First-principles data

compound & symmetry & case & theory & remark & result \\
\hline
gas-phase reaction of Pt(PF$_{3}$)$_{3}$ with CH$_{3}$CH$_{2}$I giving the oxidative-addition product Pt(C$_{2}$H$_{5}$)I(PF$_{3}$)$_{3}$ & - & - & PBE0-D3(BJ)//ωB97X-D3(BJ) & the same calculation in ωB97M-V missed its lab check on activation energies; backside and radical paths weren't searched & activation enthalpy at 298 K relative to the separated reactants on the singlet surface 94.4 kJ mol⁻¹ \\
h-boron nitride & P6$_{3}$/mmc, no. 194 & complex of antisite B on the N sublattice and antisite N on the B sublattice, at the measured lattice, charge 0, C1 but nearly Cs symmetry, local vibrational mode: the only one, shared by the defect's B and N & r2SCAN & - & proportion of the vibrational mode's kinetic energy localised on the boron of the defect 0.50; proportion of the vibrational mode's kinetic energy localised on the nitrogen of the defect 0.42; angle between the c axis and the displacement of the defect B atom 89 deg \\